Calculated properties

Compound	Space group	Case	Method	Result	lab value
MoP	P6_3/mmc, No. 194	under uniaxial strain of +1.5% in the [1-100] direction	PBE	energy relative to the unstrained cell 2.674 meV/atom; uniaxial stress, positive in tension 3.889 GPa	-
ZrSiO4	F-43m, No. 216	-	PBE	formation energy -3.02 eV/atom	ZrSiO4 (zircon, I41/amd): formation enthalpy = -2035.5 kJ/mol (298 K, drop solution calorimetry)